DFT results

the reaction Me-amd* → CH3NC(CH3)NCH2* + H* on Al/Rh-terminated RhAl(110) (Me-amd: N,N'-dimethylacetamidinate) was studied in harmonic transition-state theory on r2SCAN+rVV10//rev-vdW-DF2 (remark: the same calculation in rev-vdW-DF2 missed its lab check on barriers), where its log10 of the forward rate constant in s⁻¹ (200 °C) equals 6.8, its log10 of the forward rate constant in s⁻¹ (300 °C) equals 7.8, its log10 of the forward rate constant in s⁻¹ (400 °C) equals 8.5 and its log10 of the backward rate constant in s⁻¹ (300 °C, per site at unit coverages) equals 5.6.

Within harmonic transition-state theory on r2SCAN+rVV10//rev-vdW-DF2, the reaction AlH2(CH3)* → AlH2* + CH3* on Al-terminated RuAl(100) (remark: the same calculation in rev-vdW-DF2 missed its lab check on barriers) is found to have a log10 of the forward rate constant in s⁻¹ (200 °C) of -2.3, a log10 of the forward rate constant in s⁻¹ (300 °C) of 0.3, a log10 of the forward rate constant in s⁻¹ (400 °C) of 2.2, a log10 of the backward rate constant in s⁻¹ (300 °C, per site at unit coverages) of 6.4 and a log10 of the reaction probability per collision from the gas (300 °C) of 0.0.

Within harmonic transition-state theory on RPBE//rev-vdW-DF2, the Nb(CH₃O)₂* + H* -> Nb(CH₃O)* + CH₃OH* step on the Si-terminated NbSi₂(101̄2) slab (remark: a lower path, on which other bonds change too, may exist; only an estimate, as no saddle converged) is found to have a log10 of the forward rate constant in s⁻¹ (200 °C, per site at unit coverages) of -8.7, a log10 of the forward rate constant in s⁻¹ (300 °C, per site at unit coverages) of -4.9, a log10 of the forward rate constant in s⁻¹ (400 °C, per site at unit coverages) of -2.3 and a log10 of the backward rate constant in s⁻¹ (300 °C, per site at unit coverages) of 1.8.

the formation of CH₂CC* and H* from CH₂CCH* on the Mo/N-terminated β-Mo₂N(001) slab was studied in harmonic transition-state theory on RPBE//rev-vdW-DF2 (remark: the program warned about an electronic state), where its log10 of the forward rate constant in s⁻¹ (200 °C) equals 10.8, its log10 of the forward rate constant in s⁻¹ (300 °C) equals 11.2, its log10 of the forward rate constant in s⁻¹ (400 °C) equals 11.5 and its log10 of the backward rate constant in s⁻¹ (300 °C, per site at unit coverages) equals 8.8.

the reaction cyclo[C(CCH)CHCH(O)CHCH]* → cyclo[C(CC)CHCH(O)CHCH]* + H* on Ru(10-11) was studied in harmonic transition-state theory on RPBE//rev-vdW-DF2, where its log10 of the forward rate constant in s⁻¹ (200 °C) equals 5.5, its log10 of the forward rate constant in s⁻¹ (300 °C) equals 6.8, its log10 of the forward rate constant in s⁻¹ (400 °C) equals 7.8 and its log10 of the backward rate constant in s⁻¹ (300 °C, per site at unit coverages) equals 5.8.

iodine transfer from adsorbed SiBrI to the Si-terminated (101̄1) surface of hexagonal MoSi₂ to form adsorbed SiBr was studied in harmonic transition-state theory on optB88-vdW//rev-vdW-DF2 (remark: the same calculation in rev-vdW-DF2 missed its lab check on barriers; the surface itself rearranges; the saddle has no imaginary mode on a rigid slab; the barrier may be too low, as DFT didn't follow the whole path), where its log10 of the forward rate constant in s⁻¹ (200 °C) equals 8.8, its log10 of the forward rate constant in s⁻¹ (300 °C) equals 9.5, its log10 of the forward rate constant in s⁻¹ (400 °C) equals 10.0 and its log10 of the backward rate constant in s⁻¹ (300 °C, per site at unit coverages) equals 5.3.

the decomposition of surface-bound SiHCl₃ to surface-bound SiHCl₂ and chlorine adatom on Rh(211) was studied in harmonic transition-state theory on RPBE//rev-vdW-DF2 (remark: it probably has a faster way to split; the saddle is mainly another motion than the bond's breaking; further bonds break past the saddle; the reactant is unbound in this method, so this means little), where its log10 of the forward rate constant in s⁻¹ (200 °C) equals 10.5, its log10 of the forward rate constant in s⁻¹ (300 °C) equals 10.9 and its log10 of the forward rate constant in s⁻¹ (400 °C) equals 11.2.

Within harmonic transition-state theory on RPBE//rev-vdW-DF2, the reaction Al(CH3)* → Al* + CH3* on Al/Co-terminated CoAl(110) is found to have a log10 of the forward rate constant in s⁻¹ (200 °C) of -5.5, a log10 of the forward rate constant in s⁻¹ (300 °C) of -2.5, a log10 of the forward rate constant in s⁻¹ (400 °C) of -0.4 and a log10 of the backward rate constant in s⁻¹ (300 °C, per site at unit coverages) of 7.1.

SiH₂OC(CH₃)(CHC(CH₃)(O))(a) → SiHOC(CH₃)(CHC(CH₃)(O))(a) + H(a) on CoSi₂ (111) with Si termination was studied in harmonic transition-state theory on r2SCAN+rVV10//rev-vdW-DF2 (remark: the same calculation in rev-vdW-DF2 missed its lab check on barriers; no saddle, as the path falls straight to the products), where its log10 of the forward rate constant in s⁻¹ (200 °C) equals 11.0, its log10 of the forward rate constant in s⁻¹ (300 °C) equals 11.4, its log10 of the forward rate constant in s⁻¹ (400 °C) equals 11.7 and its log10 of the backward rate constant in s⁻¹ (300 °C, per site at unit coverages) equals 7.6.

Within harmonic transition-state theory on rev-vdW-DF2, the dissociation of adsorbed MoO₂Br₂ into adsorbed MoO₂Br and Br on Si-precovered Mo(110) (10.7 Si atoms per nm²) (lateral cell area: 1.12 nm²) (remark: this method missed its lab check on clean surfaces' barriers; an adsorbed state may be short-lived; no saddle, as the path falls straight to the products; may be too fast, as any rise to the separated fragments isn't counted) is found to have a log10 of the forward rate constant in s⁻¹ (200 °C) of 12.9, a log10 of the forward rate constant in s⁻¹ (300 °C) of 12.9 and a log10 of the forward rate constant in s⁻¹ (400 °C) of 12.8.

Within harmonic transition-state theory on optB88-vdW//rev-vdW-DF2, the reaction AlHI* → AlH* + I* on Al-terminated θ-CuAl2(001) (remark: the same calculation in rev-vdW-DF2 missed its lab check on barriers) is found to have a log10 of the forward rate constant in s⁻¹ (200 °C) of 10.8, a log10 of the forward rate constant in s⁻¹ (300 °C) of 11.0, a log10 of the forward rate constant in s⁻¹ (400 °C) of 11.2 and a log10 of the backward rate constant in s⁻¹ (300 °C, per site at unit coverages) of 10.6.

the decomposition of adsorbed CH₂ to adsorbed CH and adsorbed H on the nitrogen-terminated (101̄1) face of ε-TaN was studied in harmonic transition-state theory on RPBE//rev-vdW-DF2, where its log10 of the forward rate constant in s⁻¹ (200 °C) equals 9.6, its log10 of the forward rate constant in s⁻¹ (300 °C) equals 10.1, its log10 of the forward rate constant in s⁻¹ (400 °C) equals 10.5 and its log10 of the backward rate constant in s⁻¹ (300 °C, per site at unit coverages) equals 3.7.

acac_ad + H₂O_ad → Hacac_ad + OH_ad on the (111) surface of Ni (Hacac: acetylacetone (enol), acac: acetylacetonate) was studied in harmonic transition-state theory on rev-vdW-DF2 (remark: this method missed its lab check on barriers), where its log10 of the forward rate constant in s⁻¹ (200 °C, per site at unit coverages) equals 10.8, its log10 of the forward rate constant in s⁻¹ (300 °C, per site at unit coverages) equals 10.9, its log10 of the forward rate constant in s⁻¹ (400 °C, per site at unit coverages) equals 11.0 and its log10 of the backward rate constant in s⁻¹ (300 °C, per site at unit coverages) equals 12.2.

CCCC* dissociation to CCC* + C* on MnP-type RhSi(011) (Si termination, b < a < c setting) was studied in harmonic transition-state theory on optB88-vdW//rev-vdW-DF2 (remark: the same calculation in rev-vdW-DF2 missed its lab check on barriers), where its log10 of the forward rate constant in s⁻¹ (200 °C) equals -10.7, its log10 of the forward rate constant in s⁻¹ (300 °C) equals -6.7, its log10 of the forward rate constant in s⁻¹ (400 °C) equals -3.9 and its log10 of the backward rate constant in s⁻¹ (300 °C, per site at unit coverages) equals 5.7.

Within harmonic transition-state theory on r2SCAN+rVV10//rev-vdW-DF2, the reaction CH3NC* + O* → CH2NC* + OH* on W(110) (remark: the same calculation in rev-vdW-DF2 missed its lab check on barriers) is found to have a log10 of the forward rate constant in s⁻¹ (200 °C, per site at unit coverages) of -7.4, a log10 of the forward rate constant in s⁻¹ (300 °C, per site at unit coverages) of -3.9, a log10 of the forward rate constant in s⁻¹ (400 °C, per site at unit coverages) of -1.5 and a log10 of the backward rate constant in s⁻¹ (300 °C, per site at unit coverages) of 8.3.

Within harmonic transition-state theory on optB88-vdW//rev-vdW-DF2, the elementary step SiCl(CH₃)₂* + * → SiClCH₃* + CH₃* on Cu(111) (remark: the same calculation in rev-vdW-DF2 missed its lab check on barriers) is found to have a log10 of the forward rate constant in s⁻¹ (200 °C) of -0.3, a log10 of the forward rate constant in s⁻¹ (300 °C) of 1.9, a log10 of the forward rate constant in s⁻¹ (400 °C) of 3.5 and a log10 of the backward rate constant in s⁻¹ (300 °C, per site at unit coverages) of 9.5.

Within harmonic transition-state theory on RPBE//rev-vdW-DF2, H₂* ⟶ 2 H* on Al₃Ti(110) with Al termination (remark: DFT didn't follow the whole path) is found to have a log10 of the forward rate constant in s⁻¹ (200 °C) of 4.3, a log10 of the forward rate constant in s⁻¹ (300 °C) of 5.3, a log10 of the forward rate constant in s⁻¹ (400 °C) of 6.0, a log10 of the backward rate constant in s⁻¹ (300 °C, per site at unit coverages) of 9.1 and a log10 of the reaction probability per collision from the gas (300 °C) of -6.5.

Within harmonic transition-state theory on RPBE//rev-vdW-DF2, the dissociation of adsorbed CH₄ into adsorbed CH₃ and H on I-precovered Ir(111) (5.8 I atoms per nm²) (lateral cell area: 1.03 nm²) (remark: the reactant is unbound in this method, so this means little) is found to have a log10 of the forward rate constant in s⁻¹ (200 °C) of -2.3, a log10 of the forward rate constant in s⁻¹ (300 °C) of -0.1 and a log10 of the forward rate constant in s⁻¹ (400 °C) of 1.5.

Within harmonic transition-state theory on rev-vdW-DF2, the CH₃NH₂* → CH₂NH₂* + H* step on the Ni-terminated δ-Ni₂Si(100) slab (axes b < a < c) (remark: this method missed its lab check on barriers) is found to have a log10 of the forward rate constant in s⁻¹ (200 °C) of 2.5, a log10 of the forward rate constant in s⁻¹ (300 °C) of 4.1, a log10 of the forward rate constant in s⁻¹ (400 °C) of 5.3, a log10 of the backward rate constant in s⁻¹ (300 °C, per site at unit coverages) of 8.8 and a log10 of the reaction probability per collision from the gas (300 °C) of -0.6.

Within harmonic transition-state theory on RPBE//rev-vdW-DF2, the reaction (Cp)* → cyclo[CCHCHCHCH]* + H* on Si-terminated C54-TiSi2(111) (remark: the surface itself rearranges) is found to have a log10 of the forward rate constant in s⁻¹ (200 °C) of 4.3, a log10 of the forward rate constant in s⁻¹ (300 °C) of 5.9, a log10 of the forward rate constant in s⁻¹ (400 °C) of 7.1 and a log10 of the backward rate constant in s⁻¹ (300 °C, per site at unit coverages) of 9.7.

the reaction CH4* → CH3* + H* on Si-terminated ZrSi2(021) (axes c < a < b) was studied in harmonic transition-state theory on rev-vdW-DF2 (remark: this method missed its lab check on barriers), where its log10 of the forward rate constant in s⁻¹ (200 °C) equals -1.8, its log10 of the forward rate constant in s⁻¹ (300 °C) equals 0.2, its log10 of the forward rate constant in s⁻¹ (400 °C) equals 1.6, its log10 of the backward rate constant in s⁻¹ (300 °C, per site at unit coverages) equals -4.3 and its log10 of the reaction probability per collision from the gas (300 °C) equals -11.1.

the bond-breaking step that turns adsorbed CH₂NH into adsorbed CHNH plus hydrogen adatom on Al/Sc-terminated Al₃Sc(111) was studied in harmonic transition-state theory on rev-vdW-DF2 (remark: this method missed its lab check on barriers), where its log10 of the forward rate constant in s⁻¹ (200 °C) equals 7.2, its log10 of the forward rate constant in s⁻¹ (300 °C) equals 8.2, its log10 of the forward rate constant in s⁻¹ (400 °C) equals 8.9, its log10 of the backward rate constant in s⁻¹ (300 °C, per site at unit coverages) equals 8.4 and its log10 of the reaction probability per collision from the gas (300 °C) equals 0.0.

the reaction of adsorbed SiCH₃ with adsorbed H to give adsorbed CH₄ and adsorbed Si on the (100) surface of CoSi terminated by both Co and Si was studied in harmonic transition-state theory on r2SCAN+rVV10//rev-vdW-DF2 (remark: the same calculation in rev-vdW-DF2 missed its lab check on barriers; the slab's lower magnetic state isn't used), where its log10 of the forward rate constant in s⁻¹ (200 °C, per site at unit coverages) equals -5.7, its log10 of the forward rate constant in s⁻¹ (300 °C, per site at unit coverages) equals -2.3, its log10 of the forward rate constant in s⁻¹ (400 °C, per site at unit coverages) equals 0.0 and its log10 of the backward rate constant in s⁻¹ (300 °C, per site at unit coverages) equals -2.1.

Within harmonic transition-state theory on optB88-vdW//rev-vdW-DF2, the reaction Ti(C₂H₅)Cl₃* → TiCl₃* + C₂H₅* on Al-terminated γ-TiAl(110) (remark: the same calculation in rev-vdW-DF2 missed its lab check on barriers) is found to have a log10 of the forward rate constant in s⁻¹ (200 °C) of 6.8, a log10 of the forward rate constant in s⁻¹ (300 °C) of 8.1, a log10 of the forward rate constant in s⁻¹ (400 °C) of 8.9 and a log10 of the backward rate constant in s⁻¹ (300 °C, per site at unit coverages) of 9.6.